Calculated properties

crystal	space group	system	measured	method	remark	result
rhombohedral BFO	No. 161	under an applied pressure of 4 GPa	-	DFT (r2SCAN)	-	dilatation ΔV/V -3.176 %
rock-salt TiN	Fm-3m	+1% uniaxial strain along [110], other dimensions held	-	DFT (LDA)	-	electronic DOS in a window of about ±0.2 eV centered on the Fermi energy 0.412 states/eV per atom; ⟨v$_F$⟩ 7.158 10⁵ m/s
In$_3$AlO$_6$	No. 146	sheared by +1.5% between the [11-20] and [0001] axes	-	DFT (PBE)	doubtful	hole eff. mass (directional harmonic avg.) 2.613 m_e
Pt$_2$Ni$_2$SiGe$_3$	No. 6	uniaxial strain ∥ [010]: +3.6%	-	PET-OMat-S (machine-learned potential)	-	cell volume per atom 15.2 A^3/atom
AlAg	No. 129	-	-	DFT (PBE)	doubtful: it includes the strain energy of another functional's geometry	heat of formation -0.06 eV per atom
TiSiC$_2$	No. 156	(0001) plane strained biaxially by +1.6%	-	DFT (PBEsol)	-	cell volume per atom 11.8 A^3/atom
PtCoSi	No. 6	-	-	RPBE	-	electronic DOS in a window of about ±0.2 eV centered on the Fermi energy 0.712 states/eV per atom; spin polarization near E$_F$ -60.43 %; largest atomic spin magnetic moment 1.438 μ_B
Ag$_2$CuIn	No. 25	-	-	DFT (PBE)	-	electronic DOS in a window of about ±0.2 eV centered on the Fermi energy 0.323 states/eV per atom
Ge$_5$S$_4$Se$_6$	No. 164	-	-	rev-vdW-DF2	-	heat of formation -0.19 eV per atom
zincblende zinc sulphide	-	-	band gap = 3.6 eV (β, 0 K)	PBE0	-	computed energy band gap 4.16 eV
CdHgZnS$_3$	No. 156	-	-	DFT (PBE)	-	single-crystal elastic constant C13 38.85 GPa; single-crystal elastic constant C33 104.0 GPa; single-crystal elastic constant C44 17.23 GPa; Poisson's ratio (Voigt–Reuss–Hill average) 0.344; polycrystalline longitudinal elastic wave velocity v$_l$ 3.898 km/s; transverse elastic wave velocity in the polycrystal 1.900 km/s
SnHg4SeTe4	R3m	-	-	rev-vdW-DF2	-	heat of formation -0.11 eV per atom
Mg$_6$InSn	No. 123	-	-	DFT (PBE)	-	cell volume per atom 22.7 A^3/atom
LaYAl$_2$O$_6$	No. 155	(0001) plane strained biaxially by -0.5%	-	revPBE	-	computed direct gap E$_g$,dir 4.536 eV
CoCu	No. 187	(10-10) plane strained biaxially by -1.6%	-	CHGNet 0.3.0 (machine-learned potential)	-	strain energy 3.771 meV atom⁻¹; average in-plane stress (σ$_{xx}$ + σ$_{yy}$)/2 (tensile > 0) -3.372 GPa
Ga$_4$Sb$_3$P	No. 215	-	-	PET-OMAD-S (machine-learned potential)	-	modulus of rigidity (Hill average) 30.00 GPa; Young's modulus (Voigt–Reuss–Hill average) 76.01 GPa; single-crystal elastic constant C11 81.26 GPa; single-crystal elastic constant C12 40.81 GPa; single-crystal elastic constant C44 39.08 GPa; Poisson's ratio (Voigt–Reuss–Hill average) 0.267